r²SCAN predicts that Y4InC2Bi (No. 187) has a V_zz(In) of -35.7 ×10²¹ V/m², a quadrupole asymmetry parameter for indium of 0.00, a modulus of the indium nuclear quadrupole coupling e²Qq/h of 667 MHz, a highest ν_NQR(In) of 111 MHz, a V_zz(C) of 0.48 ×10²¹ V/m² and a quadrupole asymmetry parameter for carbon of 0.00.

r²SCAN predicts that Ag5ZnGa8 (No. 82) has a V_zz(Zn) of -0.93 ×10²¹ V/m², a quadrupole asymmetry parameter for zinc of 0.00, a modulus of the zinc nuclear quadrupole coupling e²Qq/h of 2.73 MHz and a highest ν_NQR(Zn) of 0.820 MHz.

r²SCAN gives Pd9AuZn2 (No. 123) a V_zz(Zn) of -0.30 ×10²¹ V/m², a quadrupole asymmetry parameter for zinc of 0.00, a modulus of the zinc nuclear quadrupole coupling e²Qq/h of 0.892 MHz and a highest ν_NQR(Zn) of 0.268 MHz.

r²SCAN predicts that GdYbV2O8 (I-4m2) has a V_zz(Gd) of 9.08 ×10²¹ V/m², a quadrupole asymmetry parameter for gadolinium of 0.01, a modulus of the gadolinium nuclear quadrupole coupling e²Qq/h of 279 MHz and a highest ν_NQR(Gd) of 139 MHz.

r2SCAN+rVV10 gives BaSrIrSi (R3m) a V_zz(Ba) of -14.1 ×10²¹ V/m², a quadrupole asymmetry parameter for barium of 0.00, a modulus of the barium nuclear quadrupole coupling e²Qq/h of 80.6 MHz, a highest ν_NQR(Ba) of 40.3 MHz, a V_zz(Sr) of -3.53 ×10²¹ V/m² and a quadrupole asymmetry parameter for strontium of 0.00.

r²SCAN predicts that ScZr4Ti (No. 2) has a V_zz(Sc) of 2.64 ×10²¹ V/m², a quadrupole asymmetry parameter for scandium of 0.71, a modulus of the scandium nuclear quadrupole coupling e²Qq/h of 14.1 MHz, a highest ν_NQR(Sc) of 2.85 MHz, a V_zz(Ti) of -1.71 ×10²¹ V/m² and a quadrupole asymmetry parameter for titanium of 0.93.

r²SCAN gives Zr2Mn3Ni4 (No. 12) a V_zz(Zr) of 4.66 ×10²¹ V/m², a quadrupole asymmetry parameter for zirconium of 0.42, a modulus of the zirconium nuclear quadrupole coupling e²Qq/h of 19.8 MHz, a highest ν_NQR(Zr) of 5.76 MHz, a V_zz(Ni) of -2.97 ×10²¹ V/m² and a quadrupole asymmetry parameter for nickel of 0.65.

r²SCAN predicts that uranium diboride (UB2) (No. 191) has a V_zz(B) of 0.43 ×10²¹ V/m², a quadrupole asymmetry parameter for boron of 0.00, a modulus of the boron nuclear quadrupole coupling e²Qq/h of 0.426 MHz and a highest ν_NQR(B) of 0.213 MHz.

r2SCAN+U gives RbLiUCl6 (No. 163) a V_zz(Rb) of -2.04 ×10²¹ V/m², a quadrupole asymmetry parameter for rubidium of 0.00, a modulus of the rubidium nuclear quadrupole coupling e²Qq/h of 6.59 MHz, a highest ν_NQR(Rb) of 3.29 MHz, a V_zz(Li) of -0.014 ×10²¹ V/m² and a quadrupole asymmetry parameter for lithium of 0.00.

r2SCAN+rVV10 predicts that RbBaCl3 (R3c) has a V_zz(Rb) of 2.19 ×10²¹ V/m², a quadrupole asymmetry parameter for rubidium of 0.00, a modulus of the rubidium nuclear quadrupole coupling e²Qq/h of 7.06 MHz, a highest ν_NQR(Rb) of 3.53 MHz, a V_zz(Ba) of 3.27 ×10²¹ V/m² and a quadrupole asymmetry parameter for barium of 0.00.

r²SCAN predicts that La2Co2Sn (No. 15) has a V_zz(La) of 8.64 ×10²¹ V/m², a quadrupole asymmetry parameter for lanthanum of 0.74, a modulus of the lanthanum nuclear quadrupole coupling e²Qq/h of 43.0 MHz, a highest ν_NQR(La) of 8.68 MHz, a V_zz(Co) of 1.43 ×10²¹ V/m² and a quadrupole asymmetry parameter for cobalt of 0.69.

r²SCAN predicts that CaPdAl3 (No. 11) has a V_zz(Ca) of 2.57 ×10²¹ V/m², a quadrupole asymmetry parameter for calcium of 0.02, a modulus of the calcium nuclear quadrupole coupling e²Qq/h of 2.54 MHz, a highest ν_NQR(Ca) of 0.544 MHz, a V_zz(Pd) of -2.59 ×10²¹ V/m² and a quadrupole asymmetry parameter for palladium of 0.75.